First-principles data

amorphous In-Ga oxide (In:Ga = 3:1), O atom (neighbours In at 2.22 Å (which has 5 O), In at 2.22 Å (5 O), In at 2.23 Å (5 O), In at 2.25 Å (6 O); 2.55 Å from the defect) at an O vacancy holding one H (charge +1; as H on metal; the missing O was bonded to 4 In; nearest metals In at 2.0 Å, In at 2.2 Å, In at 2.4 Å, In at 2.6 Å and In at 3.3 Å) | r2SCAN ΔSCF (remark: not checked against measurements; a learned potential made the glass; without the cell's charged background, about 0.2 eV higher per unit of positive charge) | core-level O 1s binding-energy shift (relative to its element's mean in the defect-free film): 0.40 eV
bilayer of a-ZrO2 on top of a-Al2O3, O atom (bonded to 3 Zr at 2.08 to 2.18 Å; 2.6 Å from the defect's centre; 4.5 Å into the amorphous ZrO2 from the other interface) at an O vacancy (charge 0; 5.5 Å into the amorphous ZrO2 from the interface) in a stack | PBEsol ΔSCF on HSE06 geometries (remark: atoms' shifts narrowly missed their lab check; one small model of the interface) | core-level O 1s binding-energy shift (relative to the mean line inside the amorphous ZrO2 without the defect): -0.12 eV | initial-state part of the O 1s shift (relative to the mean line inside the amorphous ZrO2 without the defect): 0.01 eV | final-state (screening) part of the O 1s shift (relative to the mean line inside the amorphous ZrO2 without the defect): -0.13 eV
Pt(111)/a-Al2O3/Pt(111), O atom (bonded to 3 Al at 1.84 to 2.27 Å and 1 Pt at 2.12 Å; 2.5 Å into the amorphous Al2O3 from the electrode's outer plane) in a stack | r2SCAN ΔSCF (remark: atoms' shifts narrowly missed their lab check; one small model of the interface; the shift's zero is unsure by a few tenths of an eV) | core-level O 1s binding-energy shift (relative to the mean line 3 to 5.5 Å from the metal in the amorphous Al2O3): -1.07 eV
TiN(001)/a-HfO2/TiN(001) stack, O atom (bonded to 3 Hf at 1.97 to 2.28 Å; 2.5 Å from the defect's centre; 4.2 Å into the amorphous HfO2 from the electrode's outer plane) at an O vacancy (2.2 Å into the amorphous HfO2 from the electrode's outer plane) in a stack | r2SCAN ΔSCF (remark: atoms' shifts narrowly missed their lab check; one small model of the interface; the stack has a lower, rebuilt form; includes a wider rearrangement of the stack; atoms move off their sites) | core-level O 1s binding-energy shift (relative to the same atom without the defect): -0.02 eV
monolayer WS2 capped with amorphous HfO2, O atom (bonded to 3 Hf at 1.97 to 2.20 Å; 2.1 Å from the defect's centre; 3.3 Å into the amorphous HfO2 from the interface) at an O vacancy (charge 0; 4.2 Å into the amorphous HfO2 from the interface) in a stack | PBEsol ΔSCF on HSE06+D3(BJ) geometries (remark: atoms' shifts narrowly missed their lab check; one small model of the interface) | core-level O 1s binding-energy shift (relative to the same atom without the defect): 0.35 eV | initial-state part of the O 1s shift (relative to the same atom without the defect): 0.42 eV | final-state (screening) part of the O 1s shift (relative to the same atom without the defect): -0.07 eV
bare Co(0001) slab, O atom (bonded to S) of intact adsorbed MeSO3H, θ = 1.19 nm⁻² | PBEsol ΔSCF on r2SCAN+rVV10 geometries (remark: not checked against measurements; at best metastable, as a reacted form is lower) | core-level O 1s binding-energy shift (relative to O bonded to S in gaseous MeSO3H, after adding the adsorbate-free surface's work function): -1.17 eV
amorphous indium zinc oxide with an atomic In:Zn ratio of 5:1, O atom (neighbours Zn at 2.09 Å (which has 4 O), In at 2.11 Å (5 O), Zn at 2.15 Å (5 O), In at 2.17 Å (6 O)), quenched, defect-free, sample ID 3 | HSE06 ΔSCF on r2SCAN geometries (remark: not checked against measurements; a learned potential made the glass) | core-level O 1s binding-energy shift (relative to its element's mean in the defect-free film): -0.22 eV
monoclinic O2Zr in P21/c, #14, substitutional Ti impurity at the Zr site complexed with a substitutional Sc impurity at the Zr site, charge -1, atom: O with 1 Ti at 1.83 Å, 1 Sc at 2.16 Å and 1 Zr at 2.19 Å, 1.8 Å from the defect | PBEsol ΔSCF on r2SCAN geometries (remark: such values missed their lab check) | core-level O 1s binding-energy shift (relative to the same site in the perfect crystal): -0.16 eV | core-level O 1s binding-energy shift (relative to the mean over O's sites in the perfect crystal): -0.39 eV
zircon (O4SiZr), substitutional Y impurity at the Zr site, charge -1, atom: O with 1 Si at 1.61 Å, 1 Zr at 2.19 Å and 1 Y at 2.23 Å, 2.2 Å from the defect | HSE06 ΔSCF on r2SCAN geometries (remark: such values missed their lab check) | core-level O 1s binding-energy shift (relative to the perfect crystal): -0.61 eV
hydroxylated (111) surface of bixbyite-type Y2O3 with a bridging OH coverage of 3.1 nm⁻², O atom (in C2H3O2; bonded to C, and to Y of the surface) of reacted acetic acid (split into C2H3O2 (on Y) and H (on O)), θ = 0.52 nm⁻² | r2SCAN ΔSCF on r2SCAN+rVV10 geometries (remark: not checked against measurements; other products may be lower) | core-level O 1s binding-energy shift (relative to O bonded to C in gaseous AcOH): -2.14 eV | initial-state part of the O 1s shift (relative to O bonded to C in gaseous AcOH): -0.47 eV | final-state (screening) part of the O 1s shift (relative to O bonded to C in gaseous AcOH): -1.67 eV
amorphous indium zinc oxide with an atomic In:Zn ratio of 1:5, hydroxyl's O at an O vacancy holding two H (charge +2) | r2SCAN ΔSCF (remark: a learned potential made the glass; without the cell's charged background, about 0.2 eV higher per unit of positive charge; some sites include a lasting rearrangement of the glass) | core-level O 1s binding-energy shift (relative to its element's mean in the defect-free film, mean over 6 sites): 1.55 eV | core-level O 1s binding-energy shift (relative to its element's mean in the defect-free film, lowest of 6 sites): 0.83 eV | core-level O 1s binding-energy shift (relative to its element's mean in the defect-free film, highest of 6 sites): 2.10 eV
bilayer of a-HfO2 on top of a-InGaZnO4, O atom (bonded to 2 Ga at 1.84 to 1.88 Å and 1 In at 2.07 Å; 4.5 Å from the defect's centre; 4.3 Å into the amorphous InGaZnO4 from the other interface) at an O vacancy (charge +2; 6.5 Å into the amorphous InGaZnO4 from the interface) in a stack | HSE06 ΔSCF (remark: atoms' shifts narrowly missed their lab check; one small model of the interface) | core-level O 1s binding-energy shift (relative to the same atom without the defect): 0.52 eV
HfSiO4/Si(001) interface, O atom (bonded to 1 Si at 1.69 Å and 2 Hf at 2.13 to 2.19 Å; 5.4 Å from the defect's centre; 3.1 Å into the amorphous HfSiO4 from the interface) at an O vacancy (charge 0; 2.8 Å into the amorphous HfSiO4 from the interface) in a stack | PBEsol ΔSCF on HSE06 geometries (remark: atoms' shifts narrowly missed their lab check; one small model of the interface; includes a wider rearrangement of the stack; atoms move off their sites) | core-level O 1s binding-energy shift (relative to the mean line inside the amorphous HfSiO4 without the defect): 0.46 eV | initial-state part of the O 1s shift (relative to the mean line inside the amorphous HfSiO4 without the defect): 0.72 eV | final-state (screening) part of the O 1s shift (relative to the mean line inside the amorphous HfSiO4 without the defect): -0.26 eV
amorphous In-Ga-Zn oxide (In:Ga:Zn = 3:2:1), O atom (neighbours Ga at 1.89 Å (which has 4 O), Ga at 1.90 Å (3 O), In at 2.14 Å (5 O), In at 2.45 Å (6 O); 2.51 Å from the defect) at an O vacancy holding one H (charge +1; as H on metal; the missing O was bonded to 2 In and 2 Ga; nearest metals Ga at 1.8 Å, Ga at 2.1 Å, In at 2.5 Å, In at 2.6 Å and In at 3.6 Å) | r2SCAN ΔSCF (remark: not checked against measurements; a learned potential made the glass; without the cell's charged background, about 0.2 eV higher per unit of positive charge) | core-level O 1s binding-energy shift (relative to its element's mean in the defect-free film): 0.87 eV
bilayer of a-HfO2 on top of a-SiO2, O atom (bonded to 3 Hf at 2.01 to 2.22 Å; 2.3 Å from the defect's centre; 2.3 Å into the amorphous HfO2 from the interface) at an O vacancy with added H (charge -1; 1.5 Å into the amorphous HfO2 from the interface) in a stack | HSE06 ΔSCF (remark: atoms' shifts narrowly missed their lab check; one small model of the interface) | core-level O 1s binding-energy shift (relative to the mean line inside the amorphous HfO2 without the defect): 0.37 eV
monoclinic HfO2 in P21/c, La on Hf's site next to interstitial H, charge 0, atom: O with 1 H at 0.98 Å, 2 Hf at 2.18 to 2.20 Å, 1 La at 2.50 Å and 1 O at 2.57 Å, 1.0 Å from the defect | r2SCAN ΔSCF (remark: such values missed their lab check) | core-level O 1s binding-energy shift (relative to the same site in the perfect crystal): 1.98 eV | core-level O 1s binding-energy shift (relative to the mean over O's sites in the perfect crystal): 1.73 eV | initial-state part of the O 1s shift (relative to the same site in the perfect crystal): 1.30 eV | final-state (screening) part of the O 1s shift (relative to the same site in the perfect crystal): 0.68 eV